DFT results

Task: estimate the PBEsol on HSE06 geometries result for Ti on Hf's site in HfO2 in Pca21 (charge +1, spin 1/2, about C1 symmetry, nucleus: Ti with 7 O at 1.89 to 2.26 Å, part of the defect, 2.14 Å from the atom with the most spin) (remark: a lower, rearranged state exists; the electron may be partly the host's own).
Answer: net spin within the atom's Voronoi cell -0.024 electrons

Task: estimate the r²SCAN on HSE06 geometries result for a defect pair of a boron dopant on a carbon site and a beryllium dopant on a silicon site (BC–BeSi) in 4H-silicon carbide (4H polytype, charge 0, spin 1/2, on the hexagonal site of Si and the quasi-cubic site of C, about Cs symmetry, nucleus: Si with 4 C at 1.86 to 1.90 Å, 3.68 Å from the atom with the most spin, mean of 2 alike) (remark: this charge is never the stable one; probably depends on the cell's size).
Answer: net spin within the atom's Voronoi cell 0.001 electrons

Task: estimate the r²SCAN on HSE06 geometries result for a defect pair of a nitrogen dopant on an oxygen site and a nitrogen dopant on an oxygen site (NO–NO) in HZO in #7 (polar orthorhombic phase, Hf and Zr in alternate (001) planes, charge +1, spin 1/2, on the O site with 1 Hf and 2 Zr at a mean 2.11 Å and the O site with 1 Hf and 2 Zr at a mean 2.11 Å, about C1 symmetry, nucleus: Hf with 6 O at 2.05 to 2.23 Å and 2 N at 2.16 to 2.90 Å, 2.16 Å from the atom with the most spin).
Answer: net spin within the atom's Voronoi cell 0.002 electrons

Task: estimate the r²SCAN on HSE06 geometries result for a defect pair of substitutional zinc and a nickel interstitial defect ($\mathrm{Zn_{Si}}$–$\mathrm{Ni_{i}}$) in diamond cubic silicon (charge 0, spin 1, about C3v symmetry, nucleus: Si with 4 Si at 2.36 to 2.37 Å, 2.97 Å from the atom with the most spin, mean of 3 alike) (remark: the ground state is unsure).
Answer: net spin within the atom's Voronoi cell 0.013 electrons

Q: What does PBEsol on HSE06 geometries give for Mn on Ge's site in diamond-cubic Ge in Fd-3m (at the measured lattice, charge -2, spin 5/2, about Td symmetry, nucleus: Ge with 4 Ge at 2.44 to 2.45 Å, 6.19 Å from the atom with the most spin, mean of 12 alike)?
A: The net spin within the atom's Voronoi cell is 0.014 electrons.